Simulation summary

4H-SiC (P63mc), Mg on Si's site next to Sc on Si's site, 4H polytype, charge 0, spin 3/2, on the hexagonal site of Si and the quasi-cubic site of Si, about Cs symmetry, nucleus: Si with 4 C at 1.82 to 1.89 Å, 1.82 Å from the atom with the most spin, mean of 2 alike; r2SCAN on HSE06 geometries (remark: the ground state is unsure; the isotropic part lacks core polarization); isotropic ²⁹Si hyperfine coupling a 9.28 MHz; axial ²⁹Si hyperfine coupling b (A∥ = a + 2b) 0.19 MHz
diamond cubic Si (Fd-3m), Au on Si's site next to Ge on Si's site, charge 0, spin 3/2, about C3v symmetry, nucleus: Si with 4 Si at 2.35 to 2.36 Å, 5.91 Å from the atom with the most spin, mean of 3 alike; DD-PBE0 on HSE06 geometries (remark: the ground state is unsure; the isotropic part lacks core polarization); isotropic ²⁹Si hyperfine coupling a -7.19 MHz; axial ²⁹Si hyperfine coupling b (A∥ = a + 2b) -1.54 MHz
α-quartz SiO2, pair made of substitutional Ge on the Si site and substitutional Mg on the Si site, charge -1, spin 1/2, about C1 symmetry, nucleus: Si with 4 O at 1.61 to 1.63 Å, 3.76 Å from the atom with the most spin; PBEsol on HSE06 geometries (remark: HSE06, which gave the structure, may spread the hole too far; the isotropic part lacks core polarization); isotropic ²⁹Si hyperfine coupling a 17.0 MHz; axial ²⁹Si hyperfine coupling b (A∥ = a + 2b) -1.26 MHz
beta-Si3N4, pair made of substitutional B on the Si site and a Si antisite on the N site, charge +1, spin 1/2, on the N site with 3 Si at a mean 1.73 Å, about C1 symmetry, nucleus: Si with 4 N at 1.71 to 1.86 Å, 2.83 Å from the atom with the most spin; PBEsol on HSE06 geometries (remark: the isotropic part lacks core polarization); isotropic ²⁹Si hyperfine coupling a -19.4 MHz; axial ²⁹Si hyperfine coupling b (A∥ = a + 2b) -1.32 MHz